CaPb2Br6 (C2/m, No. 12) was studied in MS1, where its hole mass (harmonic mean over directions) equals 1.613 m_e.
The (11-20) surface of Ag6Cu (R-3) (7.5 Å film) was studied in EAM (force field), where its surface energy equals 1.17 J/m².
Within DFT-r2SCAN, the (11-20) surface of Ba2RhNi (R3m) (4.2 Å film) is found to have a mean distance to the nearest neighbour of 2.629 Å, a distance between the film's outermost nuclei of 2.842 Å and a shortest distance between two atoms of 2.339 Å.
Within HSE12, Sc_{Ca} in CaCr2O6 (C2/m, No. 12) (1 out of 4) is found to have a calculated widest gap near the Fermi level of 1.351 eV, a calculated gap between filled and empty levels of 0.000 eV, a net spin moment of the cell of 9 μB and a largest spin moment on one atom of 1.655 μB.